formula  space group  system  functional  remark  result
KGdRu₂O₆ (potassium gadolinium ruthenium oxide)  P4/mmm, No. 123  -  DFT (PBEsol)  doubtful  total magnetic moment per atom 0.8 μB/atom
Mn₂FeCo₄Ni₅ intermetallic  Pmm2, No. 25  +3% (001) biaxial strain  MEAM (force field)  -  mean atomic volume 12 Å³ per atom
CuHg₂InS₄ (copper mercury indium sulfide)  Cm, No. 8  -  revTPSS  doubtful: it includes the strain energy of another functional's geometry  formation energy -0.2 eV per atom
Ag5Au2  I4/mmm  -  HSE06 hybrid DFT  doubtful: the k-mesh, or the interpolation on it, may be too coarse  DOS within ~0.2 eV of EF 0.188 states/eV per atom
FeNi₅ intermetallic  Pmmm, No. 47  +1.12% shear, axes [001] and [010]  DFT (PBEsol)  -  mean NN distance 2.447 Å; minimum first-shell coordination distance d_min of Fe 2.452 Å; longest Fe–neighbour distance in the first coordination sphere 2.471 Å
VAu5Ag2  I4/mmm  -  SevenNet-0 (machine-learned potential)  -  bulk modulus 118 GPa
V3FeAl2C2  P3m1  +2% biaxial strain in the (0001) plane, other dimensions held  PET-OMat-S (machine-learned potential)  -  elastic strain energy 10.84 meV per atom; average of the two in-plane principal stresses (tension taken as positive) 7.104 GPa
CdHgSSe  Ima2  +3% biaxial strain in the (001) plane  r2SCAN meta-GGA  -  lattice parameter a 8.795 Å; unit-cell parameter b 8.785 Å; unit-cell parameter c 11.52 Å; calculated density 6.328 g/cm^3; mean NN distance 2.602 Å; minimum first-shell coordination distance d_min of Hg 2.594 Å